Task: estimate the SevenNet-0+D3(BJ) (machine-learned potential) result for the (11-20) surface of SiC [R3m] (4.6 Å film).
Answer: surface energy per unit area 2.31 J/m^2
In the lab, SiC (hexagonal, P63mc) shows a mean surface energy of 3 J/m².